PdSeS (P21) / r2SCAN+rVV10 / average frequency-normalised phonon broadening at 300 K from r2SCAN including dispersion interactions 0.6 % / ratio of the largest to the smallest principal lattice thermal conductivity at 300 K in r2SCAN with van der Waals interactions 8.1 / Λ50 at 300 K (phonon BTE, r2SCAN) 83.7 nm / isotopically pure average lattice thermal conductivity at 300 K (r2SCAN, BTE) 15.87 W/m·K / four-phonon contribution to the total scattering rate of heat-carrying phonons at 300 K (BTE, r2SCAN) 9 % / highest directional κL at 300 K (r2SCAN+vdW) 25.1 W/m·K
IrI₂Cl (C2/m) / r2SCAN+rVV10 / average frequency-normalised phonon broadening at 300 K from r2SCAN including dispersion interactions 0.9 % / ratio of the largest to the smallest principal lattice thermal conductivity at 300 K in r2SCAN with van der Waals interactions 8.0 / Λ50 at 300 K (phonon BTE, r2SCAN) 48.8 nm / isotopically pure average lattice thermal conductivity at 300 K (r2SCAN, BTE) 5.25 W/m·K / four-phonon contribution to the total scattering rate of heat-carrying phonons at 300 K (BTE, r2SCAN) 6 % / highest directional κL at 300 K (r2SCAN+vdW) 8.4 W/m·K